crystal, symmetry, functional, remark, energy relative to the ordered P4/mmm structure [meV atom⁻¹]
PdRu3Sc4, I4/mmm, revTPSS, doubtful: it includes the strain energy of another functional's geometry, 0.601